Computed values

[r2SCAN+rVV10] La8AuAs3Te4 (R-3m): arsenic 4s band centre (filled states only, Fermi level at zero) = -10.50 eV, 4p orbital population per As atom (occupied states) = 3.8, arsenic 4p band centre (filled states only, Fermi level at zero) = -2.51 eV, 5s orbital population per Te atom (occupied states) = 1.6, tellurium 5s band centre (filled states only, Fermi level at zero) = -11.88 eV, 5p orbital population per Te atom (occupied states) = 4.4
[r2SCAN] hexagonal Hf4GaC2Te (P-6m2): carbon 2p band centre (filled states only, Fermi level at zero) = -3.69 eV, 5s orbital population per Te atom (occupied states) = 1.6, tellurium 5s band centre (filled states only, Fermi level at zero) = -12.79 eV, 5p orbital population per Te atom (occupied states) = 4.3, tellurium 5p band centre (filled states only, Fermi level at zero) = -4.47 eV
[r2SCAN] NaCl-type SnAs: arsenic 4p band centre (filled states only, Fermi level at zero) = -3.27 eV
[r2SCAN+rVV10] rhombohedral ordered SnTe0.75S0.25 (R-3m): tellurium 5p band centre (filled states only, Fermi level at zero) = -3.48 eV, 3p orbital population per S atom (occupied states) = 4.6, sulfur 3p band centre (filled states only, Fermi level at zero) = -3.94 eV